Computed values

tetragonal RbICl (space group I4/mmm, tetragonal)
functional: DFT (PBE)
formation energy from the elements: -1.29 eV/atom

monoclinic TcO(SO4)·H2O (space group C2, monoclinic)
functional: r2SCAN meta-GGA
theoretical density: 3.30 g/cm^3
cohesive energy Ec: 4.44 eV/atom

triclinic VS2I2 (space group P-1, triclinic)
functional: r2SCAN+rVV10
maximum local magnetic moment: 1.06 μB
magnetization: 0.00 T
FM stabilisation energy against the most favourable competing order: -88 meV per magnetic atom

GeSbI2 (space group P-3m1)
functional: HSE06 hybrid DFT
calculated smallest direct band-gap energy Eg,dir: 0.90 eV

hexagonal YAuSi (space group P-6m2, hexagonal)
functional: r2SCAN meta-GGA
E_compound − E_competing phases: 8 meV/atom
total density of states (TDOS) at EF: 0.49 per eV per atom

V6PdHg (space group Pm-3), double counting: fixed, kelvin: 600
functional: PBEsol+DMFT at 600 K with a fixed double counting, paramagnetic
gap in the paramagnetic DMFT spectral function: 0.0 eV
DMFT mass enhancement: 1.5
DMFT Sommerfeld coefficient Cel/T per formula unit: 69.0 mJ/(mol K²)
maximum persistent local moment μ_loc (one Cartesian component, paramagnetic DMFT): 0.5 μB
largest instantaneous local magnetic moment along one axis from DMFT: 2.02 μB

orthorhombic CsMnFeN2 (space group Cmme, orthorhombic)
functional: r2SCAN meta-GGA
net magnetic moment μ: 0.00 μB/atom

monoclinic Sr2ZnWO6 (space group C2/m, monoclinic)
functional: r2SCAN meta-GGA
theoretical density: 6.92 g/cm^3
E_compound − E_competing phases: -12 meV/atom
cohesive energy Ec: 5.72 eV/atom